Calculated properties

r²SCAN gives EuNi5H3 (P6mm) a modulus of rigidity (G) of 43 GPa and a tensile modulus of 115 GPa. r2SCAN+rVV10 gives RbZn4As3 (P4/mmm) a modulus of rigidity (G) of 24 GPa and a tensile modulus of 60 GPa. r²SCAN gives V3Cr3Si2 (R32) a modulus of rigidity (G) of 151 GPa and a tensile modulus of 374 GPa. r²SCAN predicts that MgOsF6 (R-3) has a modulus of rigidity (G) of 25 GPa and a tensile modulus of 57 GPa. r²SCAN predicts that Th2Ge (I4/mcm) has a modulus of rigidity (G) of 43 GPa and a tensile modulus of 111 GPa. r²SCAN gives Zr2CuHg (Fm-3m) a modulus of rigidity (G) of 30 GPa and a tensile modulus of 83 GPa. r²SCAN gives Sc2IrGe2 (C2/m) a modulus of rigidity (G) of 56 GPa and a tensile modulus of 146 GPa. GGA-PBE gives fcc Nd (Fm-3m) (nonmagnetic calculation) a modulus of rigidity (G) of 20 GPa and a tensile modulus of 50 GPa. Measurements on Nd (dhcp, P63/mmc) find a Young's modulus of 38 GPa. Measurements on Nd (hexagonal, P63/mmc) find a shear modulus of 16.3 GPa. r²SCAN gives GdCo2Be2 (I4/mmm) a modulus of rigidity (G) of 40 GPa and a tensile modulus of 107 GPa. r2SCAN+rVV10 gives CsBa3PbBi (Pmc21) a modulus of rigidity (G) of 9 GPa and a tensile modulus of 22 GPa. r2SCAN+rVV10 predicts that CsIn3As2Te2 (I-4m2) has a modulus of rigidity (G) of 19 GPa and a tensile modulus of 47 GPa. r²SCAN gives VMnB4 (P-6m2) a modulus of rigidity (G) of 167.4 GPa and a tensile modulus of 408 GPa. r²SCAN gives NaCd4As3 (R-3m) a modulus of rigidity (G) of 21 GPa and a tensile modulus of 54 GPa. r2SCAN+rVV10 predicts that Rb3IrBr6 (P21/c) has a modulus of rigidity (G) of 6 GPa and a tensile modulus of 16 GPa. r2SCAN+rVV10 gives CsGdBeTe3 (Cmcm) a modulus of rigidity (G) of 13 GPa and a tensile modulus of 32 GPa. r2SCAN+rVV10 gives Be11C4N2 (P3m1) a modulus of rigidity (G) of 77 GPa and a tensile modulus of 206 GPa. GGA-PBE predicts that VMo2C3 (P63/mmc) has a modulus of rigidity (G) of 215 GPa and a tensile modulus of 529 GPa. r²SCAN predicts that Co2Pt8As (P4/mmm) has a modulus of rigidity (G) of 63.7 GPa and a tensile modulus of 174 GPa. r²SCAN predicts that LuNi2 Laves phase has a modulus of rigidity (G) of 59 GPa and a tensile modulus of 155 GPa. r2SCAN+rVV10 gives HfVF8 (Cmmm) a modulus of rigidity (G) of 48 GPa and a tensile modulus of 115 GPa. GGA-PBE predicts that HoIrB2 (Pnma) has a modulus of rigidity (G) of 105 GPa and a tensile modulus of 268 GPa. GGA-PBE predicts that TiNiB2 (Pnma) has a modulus of rigidity (G) of 160 GPa and a tensile modulus of 391 GPa. r²SCAN predicts that Zr2Co (I4/mcm) has a modulus of rigidity (G) of 28 GPa and a tensile modulus of 78 GPa. r2SCAN+U gives Li2NiSnO4 (P2/m) a modulus of rigidity (G) of 66 GPa and a tensile modulus of 167 GPa. r²SCAN gives La2ReO5 (I4/m) a modulus of rigidity (G) of 61 GPa and a tensile modulus of 160 GPa. r²SCAN gives Sr2InTaO6 (R3) a modulus of rigidity (G) of 48.3 GPa and a tensile modulus of 128 GPa. r²SCAN gives Re5Ni (P-62m) a modulus of rigidity (G) of 146 GPa and a tensile modulus of 388 GPa. r²SCAN predicts that FeRu2Be3 (P63/mmc) has a modulus of rigidity (G) of 98 GPa and a tensile modulus of 254 GPa. r²SCAN gives L21 Co2TiSi a modulus of rigidity (G) of 117.3 GPa and a tensile modulus of 298 GPa. r²SCAN gives NiCoO2 (R-3m) a modulus of rigidity (G) of 83 GPa and a tensile modulus of 220 GPa. r²SCAN predicts that LiTcIr2 (P-6m2) has a modulus of rigidity (G) of 95 GPa and a tensile modulus of 245 GPa. r²SCAN gives L21 Fe2TiGe a modulus of rigidity (G) of 149 GPa and a tensile modulus of 369 GPa.